{"compound": "Sc3InBN5", "space_group": "R3m", "method": "revTPSS", "hole conductivity effective mass (directional harmonic mean) [m₀]": 0.599}